First-principles data

r2SCAN+rVV10 gives a surface Co atom (bonded to H and 9 Co; level with the adsorbate-free surface's top heavy atom; one of 2 alike) beside the adsorbed product of the step AlHMe2 → AlMe2* + H* on clean Co(0001) surface (coverage 1.19 per nm²) (remark: the product may have lower forms) a bond distance R(Co–H) of 1.79 Å, a minimum bond distance r_min(Co–Co) of 2.41 Å and a maximum bond distance r_max(Co–Co) of 2.48 Å.